Simulation summary

At the HSE06 level, the (100) surface of AgCl5K4 (I4) (film 14.3 angstroms in thickness) shows a mean distance to the closest neighbouring atom of 2.874 Å, a film thickness t from the outermost nuclear positions of 13.95 Å and a min. internuclear distance of 2.600 Å.

According to EAM (force field), the (110) surface of Au4Cu5Pt (P4/mmm) (film 7.9 angstroms in thickness) has a surface energy per unit area of 1.5 J m-2.

According to HSE06, Ag substituting for Mg in MgYAu2 (P63/mmc) (1 in 8) has a substitution energy E_sub of 0.8 eV.

According to r2SCAN, rutile tin dioxide (remark: doubtful: two programs disagree under PBEsol) has an imaginary refractive index (193 nm) of 0.465.

According to r2SCAN+D3(BJ), Te at the Br position (Te_Br) in BrCuH6N2 (C2/c) (dopant: Te, 16.7%) has an a of 6.327 Å, a lattice parameter b of 13.03 Å, a cell length c of 5.875 Å, an avg. dopant–NN distance (6 neighbors) of 2.635 Å and a relative change in volume per atom of -0.617 %.

According to PBEsol, the (100) surface of Au2CoLa5 (Pbam) (film 13.5 angstroms in thickness) has a workfunction of 2.7 eV.

At the LDA (VWN) level, the (100) surface of In3TiZr4 (I4/mmm) (film 10.8 angstroms in thickness) (remark: doubtful: it includes the strain energy of another functional's geometry) shows a surface energy per unit area of 1.7 J m-2.

At the PBEsol level, CoV (P6_3/mmc) shows a mean density of states in a window of roughly ±0.4 eV centred on EF of 1.325 states/eV per atom, a degree of spin polarisation around EF of -3.33 % and a maximum site-projected spin moment of 0.218 μB.

According to r2SCAN, the (110) surface of Au3Cu (Pmmm) (film 6.1 angstroms in thickness) has a mean distance to the closest neighbouring atom of 2.702 Å, a film thickness t from the outermost nuclear positions of 4.071 Å and a min. internuclear distance of 2.620 Å.

At the LDA level, N at the Ge position (N_Ge) in GeSi11 (R3) (1-in-4 replacement) (remark: doubtful: it includes the strain energy of another functional's geometry) shows a substitution energy E_sub of 0.2 eV.

At the r2SCAN level, NiAgCu2 (R3m) (remark: doubtful) shows a total magnetic moment per atom of 0.1 Bohr magnetons per atom.

According to HSE06, Ni at the B position (Ni_B) in B2MnO6Sn (R-3) (1-in-8 replacement) has a theoretical maximum gap around the Fermi energy of 2.880 eV, a theoretical highest occupied to lowest unoccupied eigenvalue gap of 0.000 eV, a total magnetic moment per cell of 21 μB and a maximum site-projected spin moment of 4.500 μB.

According to PBEsol, Na at the Ni position (Na_Ni) in nickel aluminate (I4_1/amd) (1-in-4 replacement) has an a of 5.735 Å, a cell length c of 8.128 Å, an avg. dopant–NN distance (4 neighbors) of 2.060 Å and a relative change in volume per atom of 1.765 %.

At the r2SCAN level, P at the C position (P_C) (site 2 of 2) in C7GeSi8 (F-43m) (1-in-28 replacement) (remark: doubtful: the moment doesn't fit the electron count, so bands are partly filled on this k-mesh) shows a total magnetic moment per cell of 0.750 μB and a maximum site-projected spin moment of 0.006 μB.

According to LDA, a neutral Al vacancy (V_Al) (site 2 of 2) in Al2CuPt2Ru (P-4m2) (vs. pure elements, 24 atoms/cell) (remark: doubtful: it includes the strain energy of another functional's geometry) has a formation energy E_f of 3.8 eV.

At the r2SCAN level, the (100) surface of CaFeGe2Ir (I-4m2) (film 4.1 angstroms in thickness) shows a total magnetic moment per atom of 0.6 Bohr magnetons per atom.